DFT results

hybrid DFT (HSE06) predicts that TiHfPbMgO6 (No. 160) has a computed band gap of 4.14 eV.

DFT (PBEsol) predicts that the (110) surface of Zr2PdZn (P4/mmm) (9.5 Å film) has an E_vac − E_F of 4.30 eV.

DFT (PBEsol) gives the (11-20) surface of LaY3O6 (P3m1) (7.4 Å film) an electron affinity of 1.41 eV.

vdW-DF-C09 gives the (010) surface of AlB3N3P (No. 8) (5.6 Å slab) an electron affinity of 3.74 eV.